r2SCAN meta-GGA gives vanadium diffusing by the vacancy mechanism in Al3Nb [I4/mmm] (occupying the Al lattice site, associated with a missing Al atom) (remark: this method missed its lab check; an upper bound) an extrinsic diffusion activation energy (fixed vacancy concentration) of 1.12 eV.
r2SCAN meta-GGA gives W migration by the vacancy mechanism in Pd2Si [P-62m] (on Pd's site, paired with a vacancy of Pd) (remark: this method missed its lab check) an extrinsic diffusion activation energy (fixed vacancy concentration) of 1.39 eV.
PBEsol on r2SCAN geometries predicts that Ta migration by the vacancy mechanism in IrSi [Pnma] (on Ir's site, paired with a vacancy of Ir, axes b < a < c) (remark: the same calculation in r2SCAN missed its lab check; an upper bound) has an extrinsic diffusion activation energy (fixed vacancy concentration) of 3.13 eV.
RPBE on r2SCAN geometries predicts that Fe diffusing by the vacancy mechanism in Al3Ni2 [P-3m1] (occupying the Ni lattice site, associated with a missing Ni atom) (remark: the same calculation in r2SCAN missed its lab check; the whole cell distorts, so it may depend on the cell's size) has an extrinsic diffusion activation energy (fixed vacancy concentration) of 2.33 eV.
optB86b-vdW on r2SCAN geometries gives Zr diffusing by the vacancy mechanism in CW [P-6m2] (occupying the W lattice site, associated with a missing W atom) (remark: the same calculation in r2SCAN missed its lab check; may not be converged with the cell's size) an extrinsic diffusion activation energy (fixed vacancy concentration) of 3.28 eV.
RPBE on r2SCAN geometries gives K migration by the vacancy mechanism in TiSi [Pnma] (on Si's site, paired with a vacancy of Si, axes b < c < a) (remark: the same calculation in r2SCAN missed its lab check; an upper bound) an extrinsic diffusion activation energy (fixed vacancy concentration) of 0.64 eV.
PBEsol on r2SCAN geometries predicts that Ag diffusing by the vacancy mechanism in NiSi2 [Fm-3m] (occupying the Si lattice site, associated with a missing Si atom) (remark: the same calculation in r2SCAN missed its lab check; an upper bound) has an extrinsic diffusion activation energy (fixed vacancy concentration) of 1.46 eV.
r2SCAN meta-GGA predicts that V migration by the vacancy mechanism in IrAl [Pm-3m] (on Al's site, paired with a vacancy of Al) (remark: this method missed its lab check; the ideal crystal is unstable in this method) has an extrinsic diffusion activation energy (fixed vacancy concentration) of 3.57 eV.
PBEsol on r2SCAN geometries gives Sb diffusing by the vacancy mechanism in NZr [Fm-3m] (occupying the N lattice site, associated with a missing N atom) (remark: the same calculation in r2SCAN missed its lab check) an extrinsic diffusion activation energy (fixed vacancy concentration) of 3.03 eV.
PBEsol on r2SCAN geometries gives Zn diffusing by the vacancy mechanism in CHf [Fm-3m] (occupying the C lattice site, associated with a missing C atom) (remark: the same calculation in r2SCAN missed its lab check) an extrinsic diffusion activation energy (fixed vacancy concentration) of 3.56 eV.
r2SCAN meta-GGA gives Ir diffusing by the vacancy mechanism in Ni2Si [Pnma] (Ni sublattice, paired with V_Ni, lattice parameters b < a < c) (remark: this method missed its lab check) an extrinsic diffusion activation energy (fixed vacancy concentration) of 1.27 eV.
PBEsol on r2SCAN geometries gives La diffusing by the vacancy mechanism in Si3Ti5 [P63/mcm] (occupying the Ti lattice site, associated with a missing Ti atom) (remark: the same calculation in r2SCAN missed its lab check; an upper bound) an extrinsic diffusion activation energy (fixed vacancy concentration) of 2.44 eV.